Relaxed structures from a DFT study of Ir on Zr's site at the prismatic ⟨a⟩ edge dislocation in Zr (P63/mmc)

They can include metastable forms and reference structures, such as a clean host or a free molecule. Learned potentials proposed many of the starting structures, and made any amorphous part.

The defect in the dipole's cell (IrZr647), relaxed in PBEsol with the first 424 atoms held:
648
Lattice="42.8226 0 0 1.4974 33.2304 0 0 0 10.2462" pbc="T T T"
Zr 32.232 1.549 0.002
Zr 25.672 1.623 0.001
Zr 28.947 1.563 0.002
Zr 35.514 1.585 0.002
Zr 22.397 1.718 0.001
Zr 38.797 1.658 0.001
Zr 19.105 1.843 0.001
Zr 27.325 4.314 0.002
Zr 30.59 4.271 0.002
Zr 33.858 4.281 0.002
Zr 37.131 4.336 0.002
Zr 24.057 4.397 0.002
Zr 40.414 4.427 0.001
Zr 20.778 4.509 0.001
Zr 17.471 4.646 0.001
Zr 28.981 7.032 0.002
Zr 32.212 7.011 0.002
Zr 35.45 7.041 0.002
Zr 25.745 7.098 0.002
Zr 38.702 7.116 0.001
Zr 22.488 7.199 0.002
Zr 41.988 7.227 0.001
Zr 19.185 7.325 0.002
Zr 2.51 7.369 0
Zr 5.886 7.537 -0.001
Zr 15.815 7.493 0.002
Zr 9.193 7.571 0
Zr 12.492 7.559 0
Zr 27.467 9.833 0.002
Zr 30.615 9.784 0.002
Zr 33.768 9.786 0.002
Zr 36.917 9.84 0.002
Zr 24.33 9.92 0.002
Zr 40.05 9.937 0.001
Zr 21.213 10.041 0.002
Zr 43.151 10.082 0
Zr 18.153 10.219 0.001
Zr 3.355 10.304 0
Zr 6.324 10.525 0
Zr 15.158 10.459 0
Zr 9.267 10.57 -0.001
Zr 12.204 10.558 0.001
Zr 29.077 12.608 0.002
Zr 32.178 12.577 0.002
Zr 35.278 12.61 0.002
Zr 25.98 12.685 0.002
Zr 38.373 12.695 0.002
Zr 22.896 12.801 0.002
Zr 41.447 12.831 0.001
Zr 1.659 13.036 0
Zr 19.847 12.976 0.001
Zr 4.687 13.236 0
Zr 16.818 13.181 0.001
Zr 7.727 13.33 0
Zr 10.751 13.344 0
Zr 13.777 13.309 0.001
Zr 30.638 15.406 0.002
Zr 33.693 15.406 0.002
Zr 27.572 15.465 0.002
Zr 36.757 15.468 0.002
Zr 24.507 15.57 0.001
Zr 39.818 15.588 0.002
Zr 21.46 15.733 0.001
Zr 42.86 15.772 0.001
Zr 18.414 15.911 0.001
Zr 3.085 15.954 0
Zr 15.351 16.044 0
Zr 32.156 18.249 0.002
Zr 26.093 18.335 0.001
Zr 29.136 18.255 0.001
Zr 35.175 18.259 0.002
Zr 38.214 18.342 0.002
Zr 23.054 18.491 0.001
Zr 41.251 18.511 0.001
Zr 19.999 18.65 0.001
Zr 27.659 21.09 0.001
Zr 30.646 21.107 0.002
Zr 33.649 21.113 0.002
Zr 36.638 21.099 0.002
Zr 24.653 21.218 0.001
Zr 39.639 21.227 0.002
Zr 21.606 21.376 0
Zr 26.25 23.966 0.001
Zr 29.192 23.987 0.002
Zr 32.144 23.988 0.002
Zr 35.098 23.994 0.003
Zr 38.037 23.979 0.003
Zr 23.232 24.093 0
Zr 25.383 26.79 0
Zr 28.746 26.793 0
Zr 32.094 26.797 0.001
Zr 35.438 26.797 0.002
Zr 38.808 26.79 0.002
Zr 22.065 26.892 0
Zr 27.112 29.431 0.001
Zr 30.425 29.421 0.002
Zr 33.754 29.421 0.002
Zr 37.078 29.42 0.001
Zr 23.828 29.511 0.001
Zr 28.782 32.109 0.001
Zr 32.086 32.084 0.002
Zr 35.396 32.091 0.002
Zr 38.689 32.14 0.002
Zr 25.501 32.178 0.001
Zr 22.217 32.285 0.001
Zr 27.29 0.741 2.563
Zr 30.582 0.717 2.563
Zr 33.878 0.727 2.563
Zr 24.01 0.812 2.562
Zr 37.167 0.782 2.563
Zr 20.722 0.927 2.562
Zr 28.945 3.427 2.563
Zr 32.221 3.416 2.563
Zr 35.497 3.45 2.563
Zr 25.674 3.481 2.563
Zr 38.778 3.525 2.563
Zr 22.4 3.577 2.563
Zr 42.074 3.641 2.563
Zr 19.111 3.702 2.562
Zr 15.829 3.793 2.562
Zr 30.59 6.118 2.563
Zr 33.822 6.127 2.563
Zr 24.126 6.227 2.563
Zr 27.36 6.154 2.563
Zr 37.06 6.177 2.563
Zr 20.871 6.325 2.563
Zr 40.314 6.259 2.563
Zr 0.78 6.364 2.562
Zr 4.149 6.444 2.561
Zr 10.855 6.436 2.562
Zr 14.204 6.439 2.563
Zr 17.565 6.43 2.563
Zr 32.183 8.837 2.564
Zr 25.886 8.916 2.563
Zr 29.029 8.854 2.564
Zr 35.339 8.866 2.564
Zr 38.481 8.937 2.563
Zr 22.765 9.011 2.563
Zr 41.598 9.038 2.562
Zr 19.672 9.122 2.563
Zr 1.852 9.156 2.561
Zr 7.788 9.242 2.561
Zr 10.742 9.245 2.56
Zr 13.693 9.245 2.559
Zr 4.849 9.253 2.56
Zr 16.643 9.253 2.563
Zr 27.494 11.63 2.563
Zr 30.61 11.58 2.564
Zr 33.733 11.583 2.563
Zr 36.851 11.641 2.563
Zr 24.39 11.719 2.563
Zr 39.957 11.738 2.563
Zr 21.299 11.835 2.563
Zr 43.042 11.869 2.562
Zr 3.256 12.031 2.561
Zr 18.245 11.991 2.562
Zr 6.252 12.135 2.561
Zr 9.245 12.12 2.561
Zr 12.247 12.128 2.562
Zr 15.234 12.129 2.562
Zr 32.161 14.324 2.564
Zr 25.983 14.445 2.563
Zr 29.068 14.361 2.563
Zr 35.254 14.362 2.564
Zr 38.341 14.453 2.564
Zr 22.905 14.56 2.562
Zr 41.419 14.58 2.563
Zr 19.847 14.716 2.562
Zr 1.649 14.751 2.562
Zr 4.686 14.91 2.562
Zr 16.806 14.877 2.562
Zr 13.764 14.97 2.562
Zr 30.622 17.101 2.563
Zr 33.682 17.101 2.564
Zr 27.554 17.172 2.563
Zr 36.75 17.173 2.564
Zr 24.488 17.296 2.563
Zr 39.817 17.304 2.563
Zr 21.44 17.472 2.562
Zr 42.862 17.494 2.562
Zr 18.396 17.64 2.562
Zr 29.122 19.912 2.563
Zr 32.146 19.887 2.563
Zr 35.17 19.91 2.563
Zr 26.08 20.024 2.562
Zr 38.212 20.021 2.564
Zr 23.052 20.226 2.562
Zr 41.238 20.234 2.563
Zr 20.008 20.408 2.561
Zr 27.732 22.744 2.562
Zr 30.681 22.669 2.563
Zr 33.617 22.665 2.564
Zr 36.563 22.726 2.563
Zr 24.744 22.982 2.562
Zr 39.538 22.972 2.564
Zr 21.695 23.168 2.561
Zr 27.134 25.717 2.561
Zr 30.45 25.669 2.563
Zr 33.748 25.666 2.564
Zr 37.06 25.709 2.564
Zr 23.76 25.888 2.561
Zr 28.781 28.512 2.563
Zr 32.09 28.497 2.563
Zr 35.4 28.51 2.563
Zr 25.473 28.568 2.562
Zr 38.716 28.563 2.563
Zr 22.161 28.705 2.562
Zr 30.427 31.237 2.563
Zr 33.737 31.235 2.563
Zr 27.125 31.271 2.563
Zr 37.046 31.26 2.563
Zr 23.836 31.37 2.562
Zr 32.232 1.549 5.125
Zr 25.672 1.623 5.125
Zr 28.947 1.563 5.125
Zr 35.515 1.585 5.125
Zr 22.397 1.718 5.124
Zr 38.797 1.658 5.125
Zr 19.105 1.843 5.124
Zr 27.325 4.314 5.125
Zr 30.59 4.271 5.125
Zr 33.857 4.28 5.125
Zr 37.131 4.336 5.125
Zr 24.057 4.397 5.125
Zr 40.414 4.427 5.124
Zr 20.778 4.509 5.124
Zr 17.471 4.646 5.124
Zr 28.981 7.032 5.125
Zr 32.212 7.011 5.125
Zr 35.45 7.041 5.125
Zr 25.745 7.098 5.125
Zr 38.702 7.116 5.125
Zr 22.489 7.199 5.125
Zr 41.988 7.227 5.124
Zr 19.185 7.325 5.125
Zr 2.51 7.369 5.123
Zr 5.886 7.537 5.122
Zr 15.815 7.493 5.125
Zr 9.193 7.571 5.123
Zr 12.492 7.559 5.123
Zr 27.467 9.833 5.125
Zr 30.615 9.784 5.125
Zr 33.768 9.786 5.125
Zr 36.917 9.84 5.125
Zr 24.33 9.92 5.125
Zr 40.05 9.937 5.124
Zr 21.213 10.041 5.125
Zr 43.151 10.082 5.123
Zr 18.153 10.219 5.124
Zr 3.355 10.304 5.123
Zr 6.324 10.525 5.123
Zr 15.158 10.459 5.123
Zr 9.267 10.57 5.123
Zr 12.204 10.558 5.124
Zr 29.077 12.608 5.125
Zr 32.178 12.577 5.125
Zr 35.278 12.609 5.125
Zr 25.98 12.685 5.125
Zr 38.373 12.694 5.125
Zr 22.896 12.801 5.125
Zr 41.447 12.831 5.124
Zr 1.659 13.036 5.123
Zr 19.847 12.975 5.125
Zr 4.687 13.236 5.123
Zr 16.818 13.181 5.124
Zr 7.727 13.33 5.123
Zr 10.75 13.344 5.123
Zr 13.776 13.309 5.124
Zr 30.638 15.406 5.125
Zr 33.693 15.406 5.125
Zr 27.572 15.465 5.125
Zr 36.757 15.468 5.125
Zr 24.507 15.57 5.124
Zr 39.818 15.588 5.125
Zr 21.46 15.733 5.124
Zr 42.86 15.772 5.124
Zr 18.414 15.911 5.124
Zr 3.085 15.954 5.123
Zr 15.351 16.044 5.124
Zr 32.156 18.248 5.125
Zr 26.093 18.335 5.124
Zr 29.136 18.255 5.125
Zr 35.175 18.259 5.125
Zr 38.214 18.342 5.125
Zr 23.054 18.491 5.124
Zr 41.251 18.511 5.124
Zr 19.999 18.65 5.124
Zr 27.658 21.09 5.124
Zr 30.646 21.107 5.125
Zr 33.649 21.112 5.125
Zr 36.638 21.099 5.125
Zr 24.653 21.218 5.124
Zr 39.639 21.227 5.125
Zr 21.606 21.376 5.123
Zr 26.25 23.966 5.124
Zr 29.192 23.987 5.125
Zr 32.144 23.988 5.126
Zr 35.098 23.993 5.126
Zr 38.036 23.979 5.126
Zr 23.232 24.093 5.123
Zr 25.383 26.79 5.123
Zr 28.746 26.793 5.123
Zr 32.094 26.797 5.125
Zr 35.438 26.797 5.125
Zr 38.808 26.79 5.125
Zr 22.065 26.892 5.123
Zr 27.111 29.431 5.124
Zr 30.425 29.421 5.125
Zr 33.754 29.421 5.125
Zr 37.078 29.42 5.124
Zr 23.828 29.511 5.124
Zr 28.782 32.109 5.125
Zr 32.086 32.084 5.125
Zr 35.396 32.091 5.125
Zr 38.689 32.14 5.125
Zr 25.501 32.178 5.124
Zr 22.217 32.285 5.124
Zr 27.29 0.741 7.686
Zr 30.582 0.717 7.686
Zr 33.878 0.727 7.686
Zr 24.01 0.812 7.685
Zr 37.167 0.782 7.686
Zr 20.722 0.927 7.685
Zr 28.945 3.427 7.686
Zr 32.221 3.416 7.686
Zr 35.497 3.45 7.686
Zr 25.674 3.481 7.686
Zr 38.778 3.526 7.686
Zr 22.4 3.577 7.686
Zr 42.074 3.641 7.686
Zr 19.111 3.702 7.685
Zr 15.829 3.793 7.685
Zr 30.59 6.118 7.686
Zr 33.822 6.127 7.686
Zr 24.126 6.227 7.686
Zr 27.36 6.154 7.686
Zr 37.06 6.177 7.686
Zr 20.871 6.325 7.686
Zr 40.314 6.259 7.686
Zr 0.78 6.364 7.685
Zr 4.149 6.444 7.684
Zr 10.855 6.436 7.685
Zr 14.203 6.439 7.686
Zr 17.565 6.43 7.686
Zr 32.183 8.837 7.687
Zr 25.886 8.916 7.686
Zr 29.029 8.854 7.687
Zr 35.339 8.866 7.687
Zr 38.481 8.937 7.686
Zr 22.765 9.011 7.686
Zr 41.598 9.038 7.685
Zr 19.672 9.122 7.686
Zr 1.852 9.156 7.684
Zr 7.788 9.242 7.684
Zr 10.742 9.245 7.683
Zr 13.693 9.245 7.682
Zr 4.849 9.253 7.683
Zr 16.643 9.253 7.686
Zr 27.495 11.63 7.686
Zr 30.61 11.58 7.687
Zr 33.733 11.583 7.687
Zr 36.851 11.641 7.686
Zr 24.39 11.719 7.686
Zr 39.957 11.738 7.686
Zr 21.299 11.835 7.686
Zr 43.042 11.869 7.685
Zr 3.256 12.031 7.684
Zr 18.245 11.991 7.685
Zr 6.252 12.135 7.684
Zr 9.245 12.12 7.684
Zr 12.247 12.129 7.685
Zr 15.234 12.129 7.685
Zr 32.161 14.324 7.687
Zr 25.983 14.445 7.686
Zr 29.068 14.36 7.687
Zr 35.254 14.362 7.687
Zr 38.341 14.453 7.687
Zr 22.905 14.56 7.686
Zr 41.419 14.58 7.686
Zr 19.847 14.716 7.685
Zr 1.649 14.751 7.685
Zr 4.686 14.91 7.685
Zr 16.806 14.877 7.685
Zr 13.764 14.969 7.685
Zr 30.622 17.101 7.686
Zr 33.682 17.101 7.687
Zr 27.554 17.172 7.686
Zr 36.75 17.173 7.687
Zr 24.488 17.296 7.686
Zr 39.817 17.304 7.686
Zr 21.44 17.472 7.685
Zr 42.862 17.494 7.685
Zr 18.396 17.64 7.685
Zr 29.122 19.912 7.686
Zr 32.146 19.887 7.686
Zr 35.17 19.909 7.687
Zr 26.08 20.024 7.685
Zr 38.212 20.021 7.687
Zr 23.052 20.226 7.685
Zr 41.238 20.234 7.686
Zr 20.008 20.408 7.684
Zr 27.732 22.744 7.686
Zr 30.681 22.669 7.686
Zr 33.617 22.665 7.686
Zr 36.563 22.726 7.686
Zr 24.745 22.982 7.685
Zr 39.538 22.973 7.687
Zr 21.695 23.168 7.684
Zr 27.134 25.717 7.684
Zr 30.45 25.669 7.686
Zr 33.748 25.666 7.687
Zr 37.06 25.709 7.687
Zr 23.76 25.888 7.684
Zr 28.781 28.512 7.686
Zr 32.09 28.497 7.686
Zr 35.4 28.51 7.686
Zr 25.473 28.568 7.685
Zr 38.716 28.563 7.686
Zr 22.161 28.705 7.685
Zr 30.427 31.237 7.686
Zr 33.737 31.235 7.686
Zr 27.125 31.271 7.686
Zr 37.046 31.26 7.686
Zr 23.836 31.37 7.685
Zr 42.091 1.776 0.001
Zr 2.607 1.891 0.001
Zr 5.91 1.953 0.001
Zr 9.196 1.982 0
Zr 12.494 1.973 0
Zr 15.81 1.95 0.001
Zr 0.902 4.544 0.001
Zr 4.242 4.673 0
Zr 7.546 4.721 0
Zr 10.842 4.729 0
Zr 14.153 4.705 0.001
Zr 6.152 16.083 0.001
Zr 9.22 16.144 0
Zr 12.281 16.132 0
Zr 1.487 18.675 0
Zr 4.579 18.827 0
Zr 16.925 18.768 0.001
Zr 7.654 18.893 0
Zr 10.743 18.925 0
Zr 13.833 18.872 0.001
Zr 42.689 21.381 0.001
Zr 2.954 21.511 0.001
Zr 18.523 21.493 0
Zr 15.427 21.579 0
Zr 6.08 21.663 0
Zr 9.188 21.678 0.001
Zr 12.285 21.679 0.001
Zr 41.056 24.097 0.002
Zr 1.328 24.209 0.001
Zr 20.148 24.205 0
Zr 4.449 24.302 0.001
Zr 17.041 24.296 0
Zr 7.575 24.44 0
Zr 13.92 24.352 0.001
Zr 10.762 24.465 0.001
Zr 42.159 26.891 0.002
Zr 2.617 26.999 0.001
Zr 18.798 26.995 0
Zr 5.884 27.065 0
Zr 9.122 27.1 0.001
Zr 12.28 27.058 0.001
Zr 15.539 27.074 0.001
Zr 40.369 29.481 0.001
Zr 20.536 29.638 0.001
Zr 43.667 29.623 0.001
Zr 4.117 29.738 0
Zr 17.256 29.736 0
Zr 7.446 29.756 0
Zr 10.703 29.8 0
Zr 13.997 29.785 0.001
Zr 41.973 32.241 0.001
Zr 2.459 32.383 0.001
Zr 5.782 32.435 0.001
Zr 18.929 32.404 0.001
Zr 9.076 32.467 0.001
Zr 12.334 32.482 0
Zr 15.647 32.486 0.001
Zr 9.153 23.467 2.544
Zr 5.72 28.941 2.539
Zr 9.043 28.957 2.539
Zr 12.377 28.951 2.541
Zr 40.459 0.89 2.563
Zr 0.945 1.033 2.561
Zr 17.437 1.041 2.562
Zr 4.251 1.083 2.566
Zr 7.548 1.088 2.573
Zr 10.845 1.111 2.567
Zr 14.158 1.119 2.562
Zr 2.575 3.767 2.563
Zr 5.877 3.786 2.564
Zr 9.187 3.782 2.567
Zr 12.507 3.799 2.562
Zr 7.514 6.422 2.565
Zr 7.721 14.981 2.562
Zr 10.739 14.991 2.562
Zr 3.094 17.685 2.561
Zr 6.149 17.786 2.561
Zr 9.208 17.839 2.561
Zr 12.261 17.837 2.563
Zr 15.326 17.763 2.561
Zr 1.473 20.435 2.566
Zr 16.927 20.532 2.562
Zr 4.562 20.602 2.568
Zr 7.634 20.644 2.554
Zr 13.824 20.643 2.554
Zr 10.73 20.672 2.565
Zr 42.587 23.173 2.562
Zr 2.885 23.325 2.566
Zr 18.587 23.294 2.56
Zr 15.455 23.386 2.563
Zr 6.044 23.488 2.601
Zr 12.298 23.488 2.56
Zr 40.439 25.889 2.563
Zr 20.444 26.015 2.56
Zr 43.759 26.02 2.555
Zr 4.198 26.146 2.553
Zr 17.177 26.114 2.551
Zr 13.931 26.18 2.556
Zr 7.469 26.341 2.606
Zr 42.032 28.703 2.562
Zr 2.472 28.83 2.559
Zr 18.878 28.818 2.561
Zr 15.623 28.901 2.566
Zr 40.346 31.348 2.564
Zr 20.541 31.496 2.563
Zr 43.649 31.495 2.562
Zr 4.101 31.612 2.556
Zr 7.407 31.625 2.57
Zr 10.707 31.627 2.592
Zr 17.268 31.597 2.561
Zr 14.003 31.661 2.553
Zr 10.544 26.339 2.801
Zr 42.095 1.773 5.124
Zr 2.607 1.877 5.124
Zr 5.906 1.916 5.124
Zr 9.189 1.929 5.124
Zr 15.807 1.947 5.124
Zr 12.489 1.959 5.123
Zr 0.904 4.542 5.124
Zr 4.243 4.662 5.123
Zr 7.542 4.7 5.123
Zr 10.84 4.716 5.123
Zr 14.149 4.701 5.124
Zr 6.152 16.09 5.123
Zr 9.218 16.15 5.123
Zr 12.282 16.133 5.123
Zr 1.493 18.681 5.123
Zr 4.585 18.833 5.123
Zr 16.926 18.766 5.124
Zr 7.654 18.912 5.123
Zr 10.741 18.928 5.123
Zr 13.838 18.875 5.123
Zr 42.696 21.387 5.124
Zr 2.977 21.536 5.124
Zr 18.523 21.493 5.123
Zr 15.426 21.583 5.123
Zr 6.126 21.691 5.124
Zr 9.175 21.692 5.124
Zr 12.312 21.654 5.124
Zr 41.056 24.094 5.125
Zr 1.327 24.217 5.125
Zr 20.153 24.203 5.123
Zr 10.777 24.343 5.125
Zr 17.046 24.299 5.123
Zr 4.462 24.355 5.123
Zr 13.917 24.358 5.124
Zr 7.8 24.646 5.122
Zr 42.159 26.885 5.125
Zr 2.583 26.998 5.124
Zr 18.803 26.988 5.123
Zr 5.785 27.098 5.123
Ir 9.097 27.14 5.126
Zr 12.445 27.112 5.124
Zr 15.603 27.055 5.124
Zr 7.428 29.538 5.124
Zr 10.67 29.491 5.123
Zr 40.37 29.479 5.124
Zr 20.538 29.636 5.124
Zr 43.661 29.624 5.124
Zr 4.107 29.73 5.123
Zr 17.27 29.741 5.124
Zr 14.001 29.794 5.124
Zr 41.975 32.242 5.125
Zr 2.466 32.377 5.124
Zr 5.781 32.377 5.124
Zr 9.048 32.356 5.124
Zr 12.339 32.418 5.124
Zr 18.926 32.407 5.124
Zr 15.639 32.477 5.124
Zr 10.547 26.339 7.45
Zr 6.044 23.489 7.645
Zr 7.471 26.342 7.639
Zr 40.459 0.89 7.686
Zr 0.946 1.033 7.687
Zr 17.437 1.041 7.686
Zr 4.251 1.083 7.681
Zr 7.548 1.088 7.674
Zr 10.846 1.111 7.68
Zr 14.158 1.119 7.685
Zr 2.575 3.767 7.684
Zr 5.877 3.786 7.682
Zr 9.187 3.782 7.679
Zr 12.506 3.799 7.685
Zr 7.514 6.422 7.68
Zr 7.721 14.981 7.685
Zr 10.739 14.991 7.684
Zr 3.094 17.685 7.684
Zr 6.149 17.785 7.685
Zr 9.208 17.839 7.685
Zr 12.261 17.836 7.684
Zr 15.326 17.763 7.685
Zr 1.473 20.435 7.681
Zr 16.927 20.532 7.685
Zr 4.562 20.602 7.679
Zr 7.635 20.644 7.693
Zr 13.824 20.643 7.693
Zr 10.731 20.672 7.683
Zr 42.587 23.173 7.687
Zr 2.885 23.326 7.682
Zr 18.587 23.294 7.685
Zr 15.455 23.386 7.683
Zr 9.153 23.467 7.703
Zr 12.299 23.487 7.688
Zr 40.439 25.889 7.687
Zr 20.444 26.015 7.685
Zr 43.759 26.02 7.693
Zr 4.198 26.146 7.694
Zr 17.177 26.114 7.695
Zr 13.932 26.18 7.691
Zr 42.033 28.703 7.686
Zr 2.472 28.83 7.688
Zr 18.878 28.818 7.685
Zr 5.72 28.941 7.707
Zr 15.623 28.901 7.681
Zr 9.045 28.957 7.708
Zr 12.378 28.952 7.706
Zr 40.346 31.348 7.685
Zr 20.541 31.496 7.684
Zr 43.649 31.495 7.686
Zr 4.101 31.612 7.691
Zr 7.407 31.626 7.677
Zr 10.708 31.627 7.654
Zr 17.268 31.597 7.686
Zr 14.004 31.661 7.694

The defect in the perfect supercell (IrZr255), relaxed in PBEsol with the first 38 atoms held:
256
Lattice="25.4644 0 0 12.7322 22.0528 0 0 0 10.2462" pbc="T T T"
Zr 12.732 1.838 0
Zr 12.732 7.351 0
Zr 11.141 10.108 0
Zr 14.324 10.108 0
Zr 19.098 12.864 0
Zr 31.83 12.864 0
Zr 23.873 15.621 0
Zr 27.056 15.621 0
Zr 25.464 18.377 0
Zr 12.732 3.676 2.562
Zr 12.732 9.189 2.562
Zr 7.958 11.945 2.562
Zr 17.507 11.945 2.562
Zr 22.281 14.702 2.562
Zr 25.464 14.702 2.562
Zr 28.648 14.702 2.562
Zr 23.873 17.459 2.562
Zr 27.056 17.459 2.562
Zr 25.464 20.215 2.562
Zr 12.732 1.838 5.123
Zr 12.732 7.351 5.123
Zr 11.141 10.108 5.123
Zr 14.324 10.108 5.123
Zr 19.098 12.864 5.123
Zr 31.83 12.864 5.123
Zr 23.873 15.621 5.123
Zr 27.056 15.621 5.123
Zr 25.464 18.377 5.123
Zr 12.732 3.676 7.685
Zr 12.732 9.189 7.685
Zr 7.958 11.945 7.685
Zr 17.507 11.945 7.685
Zr 22.281 14.702 7.685
Zr 25.464 14.702 7.685
Zr 28.648 14.702 7.685
Zr 23.873 17.459 7.685
Zr 27.056 17.459 7.685
Zr 25.464 20.215 7.685
Zr 9.514 1.839 0.001
Zr 15.95 1.841 0
Zr 2.877 1.936 0.001
Zr 6.279 1.861 0
Zr 19.188 1.865 0.001
Zr 22.608 1.938 0
Zr 4.755 4.579 -0.001
Zr 7.939 4.588 0.001
Zr 11.136 4.589 0.001
Zr 14.33 4.59 0
Zr 17.528 4.59 0
Zr 20.712 4.575 0.002
Zr 23.82 4.675 -0.001
Zr 27.107 4.675 0.001
Zr 6.36 7.344 0.001
Zr 9.543 7.344 0.001
Zr 15.922 7.345 0
Zr 19.106 7.344 0
Zr 22.295 7.374 0.002
Zr 25.465 7.37 0.001
Zr 28.635 7.376 -0.001
Zr 7.952 10.106 0
Zr 17.515 10.105 0
Zr 20.699 10.102 0.001
Zr 23.866 10.126 0.001
Zr 27.062 10.126 0
Zr 30.23 10.103 0
Zr 9.549 12.861 0
Zr 12.734 12.858 0
Zr 15.919 12.858 0
Zr 22.274 12.877 0.001
Zr 25.464 12.871 0.001
Zr 28.655 12.876 0
Zr 11.144 15.611 0.001
Zr 14.329 15.608 0
Zr 17.502 15.629 0
Zr 20.683 15.638 0
Zr 30.25 15.641 0
Zr 33.436 15.634 0.001
Zr 12.736 18.355 0.001
Zr 15.895 18.386 0.001
Zr 19.073 18.4 0.001
Zr 22.273 18.387 0
Zr 28.661 18.389 0
Zr 31.867 18.405 0
Zr 35.056 18.399 0.001
Zr 14.255 21.124 -0.001
Zr 23.867 21.139 0
Zr 27.07 21.139 0
Zr 17.424 21.167 0
Zr 20.652 21.15 0.001
Zr 30.288 21.154 0
Zr 33.526 21.178 0
Zr 36.741 21.183 0.002
Zr 25.462 3.478 2.316
Zr 1.511 0.867 2.536
Zr 4.704 0.93 2.527
Zr 20.744 0.934 2.527
Zr 7.918 0.924 2.559
Zr 11.127 0.921 2.561
Zr 14.329 0.92 2.561
Zr 17.536 0.924 2.558
Zr 23.92 0.878 2.564
Zr 3.182 3.682 2.592
Zr 6.366 3.678 2.569
Zr 9.546 3.676 2.562
Zr 15.913 3.676 2.561
Zr 19.091 3.677 2.571
Zr 22.277 3.679 2.591
Zr 4.764 6.429 2.552
Zr 7.952 6.43 2.564
Zr 11.138 6.431 2.562
Zr 14.323 6.432 2.562
Zr 17.507 6.43 2.564
Zr 20.696 6.427 2.552
Zr 23.901 6.407 2.572
Zr 27.025 6.411 2.572
Zr 6.358 9.18 2.561
Zr 9.546 9.185 2.561
Zr 15.916 9.186 2.561
Zr 19.103 9.179 2.561
Zr 22.294 9.169 2.574
Zr 25.461 9.193 2.556
Zr 28.631 9.171 2.572
Zr 11.139 11.94 2.561
Zr 14.324 11.94 2.561
Zr 20.692 11.933 2.562
Zr 23.869 11.945 2.563
Zr 27.056 11.946 2.562
Zr 30.235 11.934 2.563
Zr 9.542 14.686 2.562
Zr 12.731 14.684 2.563
Zr 15.921 14.685 2.562
Zr 19.104 14.697 2.561
Zr 31.826 14.699 2.56
Zr 11.13 17.417 2.567
Zr 14.332 17.416 2.564
Zr 17.505 17.45 2.565
Zr 20.682 17.469 2.562
Zr 30.247 17.471 2.56
Zr 33.424 17.456 2.562
Zr 12.732 20.135 2.586
Zr 15.903 20.199 2.566
Zr 19.07 20.23 2.555
Zr 22.267 20.224 2.557
Zr 28.661 20.224 2.557
Zr 31.859 20.233 2.553
Zr 35.03 20.205 2.558
Zr 3.146 1.8 5.124
Zr 6.318 1.831 5.123
Zr 9.526 1.836 5.124
Zr 15.935 1.836 5.123
Zr 19.136 1.828 5.124
Zr 22.302 1.808 5.123
Zr 25.464 1.848 5.124
Zr 4.762 4.597 5.124
Zr 7.955 4.588 5.123
Zr 11.139 4.59 5.124
Zr 14.325 4.591 5.123
Zr 17.507 4.59 5.123
Zr 20.699 4.597 5.124
Zr 23.948 4.569 5.123
Zr 26.973 4.578 5.125
Zr 6.351 7.34 5.123
Zr 9.545 7.348 5.123
Zr 15.92 7.35 5.123
Zr 19.114 7.341 5.123
Zr 22.292 7.312 5.124
Zr 28.635 7.314 5.124
Zr 25.463 7.394 5.124
Zr 7.95 10.101 5.124
Zr 17.514 10.1 5.123
Zr 20.694 10.099 5.123
Zr 23.87 10.123 5.124
Zr 27.056 10.122 5.122
Zr 30.234 10.098 5.123
Zr 9.547 12.855 5.123
Zr 12.733 12.854 5.123
Zr 15.919 12.854 5.123
Zr 22.276 12.871 5.123
Zr 25.464 12.87 5.123
Zr 28.652 12.869 5.123
Zr 11.137 15.6 5.123
Zr 14.33 15.601 5.123
Zr 17.505 15.623 5.123
Zr 20.687 15.633 5.123
Zr 30.244 15.632 5.123
Zr 33.426 15.624 5.123
Zr 12.734 18.336 5.124
Zr 15.905 18.382 5.123
Zr 19.09 18.391 5.124
Zr 22.282 18.383 5.124
Zr 28.648 18.381 5.123
Zr 31.84 18.39 5.123
Zr 35.024 18.385 5.124
Zr 14.311 21.147 5.124
Zr 20.687 21.134 5.123
Zr 23.873 21.135 5.123
Zr 27.061 21.134 5.124
Zr 30.247 21.133 5.123
Zr 33.433 21.149 5.124
Zr 36.618 21.141 5.124
Zr 17.505 21.152 5.124
Zr 1.511 0.871 7.711
Zr 4.703 0.932 7.721
Zr 7.917 0.924 7.688
Zr 11.127 0.921 7.685
Zr 14.329 0.92 7.686
Zr 17.534 0.924 7.689
Zr 20.744 0.933 7.72
Zr 23.921 0.875 7.686
Zr 3.181 3.682 7.654
Zr 6.366 3.677 7.677
Zr 9.546 3.676 7.686
Zr 15.912 3.676 7.685
Zr 19.09 3.678 7.677
Zr 22.276 3.679 7.657
Zr 4.763 6.429 7.694
Zr 7.952 6.429 7.683
Zr 11.137 6.431 7.685
Zr 14.323 6.432 7.684
Zr 17.507 6.431 7.682
Zr 20.696 6.426 7.696
Zr 23.899 6.409 7.674
Zr 27.023 6.41 7.676
Zr 6.357 9.18 7.686
Zr 9.546 9.184 7.686
Zr 15.916 9.186 7.686
Zr 19.103 9.18 7.685
Zr 22.293 9.169 7.674
Zr 25.462 9.193 7.691
Zr 28.63 9.172 7.673
Zr 11.139 11.939 7.685
Zr 14.324 11.939 7.685
Zr 20.692 11.933 7.684
Zr 23.869 11.946 7.684
Zr 27.055 11.946 7.685
Zr 30.235 11.934 7.684
Zr 9.543 14.685 7.685
Zr 12.732 14.683 7.683
Zr 15.921 14.685 7.685
Zr 19.104 14.697 7.685
Zr 31.826 14.699 7.687
Zr 11.131 17.415 7.681
Zr 14.332 17.417 7.683
Zr 17.505 17.451 7.683
Zr 20.682 17.469 7.686
Zr 30.247 17.471 7.687
Zr 33.425 17.454 7.685
Zr 12.732 20.134 7.661
Zr 15.904 20.199 7.68
Zr 19.071 20.23 7.693
Zr 22.268 20.224 7.689
Zr 28.661 20.224 7.69
Zr 31.859 20.232 7.694
Zr 35.031 20.204 7.691
Zr 25.459 3.479 7.927
Ir 25.493 1.862 10.245
